Calculations on the F-Fe pair (F_N–Fe_Ga) in wurtzite GaN [P6_3mc] (charge +2, spin 5/2, about Cs symmetry, nucleus: Ga with 4 N at 1.93 to 1.97 Å, 3.1 Å from the atom with the most spin, mean of 2 alike) with r2SCAN on HSE06 geometries yield a quadrupole coupling eQVzz/h of ⁶⁹Ga of 10.7 MHz and a net spin on the atom (in its Voronoi cell) of 0.011 electrons. With rev-vdW-DF2, we obtain for solid Fe2(CO)6(Se2) (molecular crystal, space group P-1, 2 formula units per primitive cell) a density of 2.642 g/cm³ and a lowest optical phonon wavenumber at Γ of 22 cm-1. With DFT-r2SCAN, we obtain for (100) cleavage with Ga replacing Cu atoms at the fracture plane in Cu [Fm-3m] (Ga coverage 3.92 atoms nm⁻² or 1 per 4 primitive 1×1 cells, no net cell charge, cleavage through a 1.79 Å interlayer gap, Ga on the relaxed free surface after separation) a Bader charge of Ga of 0.17 e, a shortest Ga-Cu distance of 2.529 Å and a height of Ga above the outermost host atom of 0.10 Å. With DFT-r2SCAN, we obtain for an added oxygen atom in amorphous Pd80Si20 (in one cell, at the highest saddle of the easiest endless path, with nearby atoms Si 1.73, Si 1.96, Pd 2.24, Pd 2.26, Pd 2.32 Å away) (remark: a learned potential made the glass) a Bader charge of O of -1.41 e, a rough partial volume of O of 8.1 Å³ and a largest displacement of a host atom (one of Pd) of 0.57 Å. Calculations on the band of the bend of OH bonded to two Hf (the highest in wavenumber of 4 such; one mode per cell) at the reacting site after the step O-H* + MoO2Cl2 → O-MoO2Cl* + HCl on hydroxylated m-HfO2(001) surface at a bridging OH coverage of 7.6 nm⁻² (lateral cell size 1.1 nm²) with rev-vdW-DF2 (remark: not checked against measurements; the product may have lower forms) yield an infrared intensity (per cell, field normal to the surface) of 0.1 km/mol. Calculations on O interstitial near the m-HfO2(001)/a-SiO2 interface (5.4 Å into the amorphous SiO2 from interface 2, bonded to 2 Si at charge 0, bonded to 2 Si at charge -2, Fermi level at the VBM of monoclinic HfO2, against O2 molecules) with DFT-HSE06 (remark: one site in one model; the defect moves or rebonds away from this site; not converged with the cell's size; not checked against measurements) yield a formation energy (charge -2) of 6.28 eV. With DFT-r2SCAN, we obtain for a Ga atom (bonded to 4 O; 3.74 Å from the defect) at interstitial H (charge -1; as a hydroxyl; nearest metals Ga at 2.4 Å, Zn at 2.7 Å, Ga at 2.8 Å, Ga at 3.0 Å and Ga at 3.0 Å) in a-GaZnO (Ga:Zn = 2:1) (remark: not checked against measurements; a learned potential made the glass; metals trap two of the electrons; without the cell's charged background, about 0.2 eV higher per unit of positive charge; with the core hole its sign may differ) an initial-state Ga 1s binding-energy shift (relative to its element's mean in the defect-free film) of -0.01 eV and an initial-state Ga 1s binding-energy shift (relative to the same atom without the defect) of -0.15 eV. With DD-r2SCAN, we obtain for Zr incorporated on the Y sublattice in cubic Y2O3 [Ia-3] (6-fold O-coordinated Y site, mean distance 2.28 Å, total magnetic moment 0 μB for q = +1 and 1 μB for q = 0, metastable configuration for q = +1) (remark: from an extrapolated curve; such barriers missed their lab check, and real ones can be far lower) a classical capture barrier from the configuration-coordinate curves (electron capture at charge +1) of 0.00 eV and a Marcus capture barrier (electron capture at charge +1) of 0.01 eV. Calculations on the Pt-S pair (Pt_Si–S_Si) in diamond cubic Si [Fd-3m] (defect charge -2, C1 point symmetry) with HSE06 at r2SCAN's lattice yield a mean distance from S to 2 Si neighbours (for the defect's S, 64-site cell, one k-point) of 2.111 Å. Calculations on Nb incorporated on the Zr sublattice in monoclinic ZrO2 (spin magnetic moments of 0 and 1 μB in charge states +1 and 0, respectively) with DFT-r2SCAN yield a mass-weighted displacement ΔQ between the charge states (+1/0) of 1.20 amu^½ Å and a largest displacement of an atom between the charge states (+1/0) of 0.10 Å. With PBEsol on r2SCAN geometries, we obtain for Y migration by the vacancy mechanism in NbC [Fm-3m] (on Nb's site, paired with a vacancy of Nb) (remark: not checked against measurements; the ideal crystal is unstable in this method; activation energies built on it missed their lab check) a migration barrier (in all three dimensions) of 5.17 eV and a top of the highest hop in which the guest moves (above the lowest guest-vacancy pair) of 4.45 eV. Calculations on OH on Se's site in free-standing monolayer SnSe (puckered) with r2SCAN+rVV10 (remark: one charge is never the lowest in HSE06 (negative U); such values missed their lab check) yield a transition level above valence band (+1/0) of 0.96 eV, a transition level below conduction band (+1/0) of 0.43 eV, a transition level relative to the vacuum level (+1/0) of -3.69 eV, a transition level above valence band (0/-1) of 0.78 eV, a transition level below conduction band (0/-1) of 0.60 eV and a transition level relative to the vacuum level (0/-1) of -3.87 eV. With r2SCAN+rVV10//rev-vdW-DF2, we obtain for H2 adsorbed on Ru(0001) precovered with 5.9 CO per nm² (1.02 nm² cell) (remark: the same calculation in rev-vdW-DF2 missed its lab check on clean surfaces; it may split as it lands) a change in adsorption energy from the clean surface (positive if weaker) of 0.06 eV. With ωB97M-V/SMD//B3LYP-D4, we obtain for the first-order saddle point for water cleavage of the Ta-O bond of TaO(OH)2-OTaO(OH)2 (a cluster model of Ta2O5) in the aqueous phase (2 further explicit waters, in pure water, hydrolysis; at this point: Ta-O breaks) a Ta-O Wiberg bond order (bond to the leaving group) of 0.06, an intrinsic atomic orbital charge on the central Ta of 2.01 e and an intrinsic atomic orbital charge on the leaving O of -0.81 e. With r2SCAN+rVV10, we obtain for SiMe4 adsorbed on bare Pt(111) (undissociated, 0.94 molecules/nm²) a net Bader charge on the adsorbate of 0.05 e and a work function change on adsorption of -0.55 eV. With HSE06 on r2SCAN geometries, we obtain for an O atom (bonded to 1 In, 1 Ga and 1 Zn at 1.84 to 2.00 Å) in a-InGaZnO (In:Ga:Zn = 1:4:1) (sample 6, generated by quenching, no defect introduced) (remark: such values missed their lab check; a learned potential made the glass) a quadrupole coupling C_Q of ¹⁷O of 5.58 MHz.